At the r2SCAN meta-GGA level, Li<sub>4</sub>Ta<sub>3</sub>NbO<sub>12</sub> (R3, rhombohedral) shows a band gap's slope at 300 K of -1.07 meV/K, a band gap's zero point shift of -695 meV, a band gap's shift at 300 K of -876 meV, a band gap's change from 0 to 300 K of -181 meV and a mean electronic permittivity of 4.70.
According to r2SCAN meta-GGA, SrAl<sub>2</sub>Se<sub>4</sub> (Cccm, orthorhombic) has a band gap's slope at 300 K (by thermal expansion) of 0.00 meV/K, a band gap's zero point shift (by thermal expansion) of -2 meV and a band gap's shift at 300 K (by thermal expansion) of 0.00 meV.
At the r2SCAN meta-GGA level, forsterite (Mg<sub>2</sub>SiO<sub>4</sub>) shows a band gap's slope at 300 K of -0.90 meV/K, a band gap's zero point shift of -720 meV, a band gap's shift at 300 K of -847 meV, a band gap's change from 0 to 300 K of -127 meV and a mean electronic permittivity of 2.70.
At the r2SCAN meta-GGA level, MgB<sub>4</sub> (Pnma, orthorhombic) shows a band gap's slope at 300 K (by thermal expansion) of -0.03 meV/K, a band gap's zero point shift (by thermal expansion) of -15 meV and a band gap's shift at 300 K (by thermal expansion) of -21 meV.
According to r2SCAN meta-GGA, arsenopyrite-type IrN<sub>2</sub> has a band gap's slope at 300 K (by vibrations at a fixed lattice) of -0.20 meV/K, a band gap's zero point shift (by vibrations at a fixed lattice) of -87 meV and a band gap's shift at 300 K (by vibrations at a fixed lattice) of -121 meV.
According to r2SCAN meta-GGA, ScAl7N8 (Cm) has a band gap's slope at 300 K of -0.64 meV/K, a band gap's zero point shift of -492 meV, a band gap's shift at 300 K of -584 meV, a band gap's change from 0 to 300 K of -92 meV and a mean electronic permittivity of 4.50.
At the r2SCAN meta-GGA level, chalcopyrite AgGaSe2 (I-42d) shows a band gap's slope at 300 K of -0.08 meV/K, a band gap's zero point shift of -49 meV, a band gap's shift at 300 K of -49 meV, a band gap's change from 0 to 300 K of 0.00 meV and a mean electronic permittivity of 7.80. Experiment gives it an electronic permittivity of 6.8 (chalcopyrite).
At the r2SCAN meta-GGA level, niningerite (MgS) shows a band gap's slope at 300 K (by vibrations at a fixed lattice) of -0.37 meV/K, a band gap's zero point shift (by vibrations at a fixed lattice) of -193 meV and a band gap's shift at 300 K (by vibrations at a fixed lattice) of -250 meV.
According to r2SCAN meta-GGA, wurtzite-kesterite Cu<sub>2</sub>ZnSiS<sub>4</sub> has a band gap's slope at 300 K of -0.48 meV/K, a band gap's zero point shift of -139 meV, a band gap's shift at 300 K of -223 meV, a band gap's change from 0 to 300 K of -84 meV and a mean electronic permittivity of 6.70.
At the r2SCAN meta-GGA level, SrS3 (P-421m) shows a band gap's slope at 300 K (by vibrations at a fixed lattice) of -0.85 meV/K, a band gap's zero point shift (by vibrations at a fixed lattice) of -202 meV and a band gap's shift at 300 K (by vibrations at a fixed lattice) of -373 meV.
At the r2SCAN meta-GGA level, Ba<sub>2</sub>ZnSbP (P2<sub>1</sub>/m, monoclinic) shows a band gap's slope at 300 K of -0.05 meV/K, a band gap's zero point shift of -39 meV, a band gap's shift at 300 K of -44 meV, a band gap's change from 0 to 300 K of -5 meV and a mean electronic permittivity of 9.30.
At the r2SCAN meta-GGA level, rock-salt CaS shows a band gap's slope at 300 K (by thermal expansion) of 0.09 meV/K, a band gap's zero point shift (by thermal expansion) of 15 meV and a band gap's shift at 300 K (by thermal expansion) of 33 meV.